First-principles data

PBE0-D3(BJ)//ωB97X-D3(BJ) run on gas-phase DEA reaction NiHF + e⁻ → NiF⁻ + H (remark: not checked against measurements; a ground state's spin is unsure) finished: minimum energy thermochemically required for the reaction at 0 K = 1.29 eV
r2SCAN-D4//ωB97X-D3(BJ) run on gas-phase dissociative ionization e⁻ + Sb(vinyl)3 → Sb(vinyl)2⁺ + C2H3 + 2 e⁻ (remark: not checked against measurements) finished: minimum energy thermochemically required for the reaction at 0 K = 9.67 eV
CCSD(T)//ωB97X-D3(BJ) run on TaCl2(NH2) + Cl⁺ + 2e⁻ channel in the electron ionization of gas-phase TaCl3(NH2) (remark: not checked against measurements; a ground state's spin is unsure) finished: minimum energy thermochemically required for the reaction at 0 K = 17.30 eV
r2SCAN-D4//ωB97X-D3(BJ) run on gas-phase dissociative electron attachment e⁻ + PhOMe → OPh⁻ + CH3, parent molecule: anisole (remark: not checked against measurements) finished: minimum energy thermochemically required for the reaction at 0 K = 0.25 eV